Within HSE06 hybrid DFT, a 2D form of HfZrS<sub>4</sub> (hafnium zirconium sulfide) (+1.5% in-plane biaxial strain) is found to have a calculated direct band gap of 2.157 eV.
Within DFT-LDA, BaSb<sub>2</sub>O<sub>6</sub> [P-31m] (-3.6% biaxial strain parallel to (11-20)) is found to have a calculated direct band gap of 3.088 eV.
Within HSE06 hybrid DFT, Cu2O [Pn-3m] (+4.5% uniaxial strain along [110]) is found to have a calculated direct band gap of 1.990 eV. As measured, unstrained Cu2O (Pn-3m) has a band gap of 2.17 eV.
TiSn3S8 [R-3m] was studied in LAK, where its calculated direct band gap equals 1.183 eV.